Calculated properties

Q: What does PBEsol on HSE06 geometries give for a N substitutional on O paired with a Ti substitutional on Hf in HfSiO4 (I41/amd, No. 141) (charge 0, spin 1/2, about Cs symmetry, nucleus: O with 1 Si at 1.64 Å, 1 Ti at 2.02 Å and 1 Hf at 2.30 Å, 2.91 Å from the atom with the most spin, mean of 2 alike)?
A: The isotropic ¹⁷O hyperfine coupling a is -2.69 MHz, the axial ¹⁷O hyperfine coupling b (A∥ = a + 2b) is -3.38 MHz, the quadrupole coupling eQVzz/h of ¹⁷O is -2.98 MHz and the net spin on the atom (in its Voronoi cell) is 0.021 electrons.

Q: What does r2SCAN+rVV10 give for a shorted capacitor of polar (Pca21) Hf0.5Zr0.5O2 (001) between Hf-ended HfN(111) electrodes (8 cation planes thick, ordered alloy, rock-salt HfN strained to fit the film, abrupt single-domain model, polarization counted from cubic fluorite, polarized from bottom to top, with one O moved from the film's outermost layer into the electrode at the top interface, one per 79 Å², neutral cell, planes counted from the interface that the polarization points away from) (remark: not checked against measurements; the electrode is strained by up to 5.3%; the film became distorted at an interface)?
A: The defect-induced band shift relative to the Fermi level in cation plane 1 is 0.00 eV, the defect-induced band shift relative to the Fermi level in cation plane 2 is 0.00 eV, the defect-induced band shift relative to the Fermi level in cation plane 3 is 0.01 eV, the defect-induced band shift relative to the Fermi level in cation plane 4 is 0.03 eV, the defect-induced band shift relative to the Fermi level in cation plane 5 is 0.05 eV and the defect-induced band shift relative to the Fermi level in cation plane 6 is 0.07 eV.

Q: What does HSE give for an As dangling bond (backed by two Ga and one As) with added F near the interface of Al2O3 on As-terminated GaAs(001) (site in GaAs, distance to interface 2 = 1.2 Å, lower (001) face with As termination, next to Al2O3) (remark: one site in one model; the site was built around H, so may be tight; a lower structure may be missing; the passivant doesn't stay bonded at the defect; the defect moves or rebonds away from this site; its depth differs with its charge; not checked against measurements)?
A: The binding energy (positive if bound) relative to a free F atom (Fermi level at mid-gap of GaAs) is 4.22 eV and the binding energy (positive if bound) relative to a free F atom (Fermi level at the CBM of GaAs) is 4.84 eV.

Q: What does r²SCAN give for an O atom (bonded to 3 Ga and 1 Zn; to 2 Ga and 1 Zn without the defect; 2.33 Å from the defect) at an O vacancy holding two H (charge +2; as one H on metal and a hydroxyl; the missing O was bonded to 2 Ga and 1 Zn; nearest metals Ga at 1.7 Å, Ga at 1.9 Å, Zn at 2.3 Å, Zn at 2.7 Å and Ga at 3.4 Å) in amorphous Ga-Zn oxide (Ga:Zn = 1:1) (remark: not checked against measurements; a learned potential made the glass; without the cell's charged background, about 0.2 eV higher per unit of positive charge; with the core hole its sign may differ)?
A: The initial-state O 1s binding-energy shift (relative to its element's mean in the defect-free film) is 0.75 eV and the initial-state O 1s binding-energy shift (relative to the same atom without the defect) is 0.85 eV.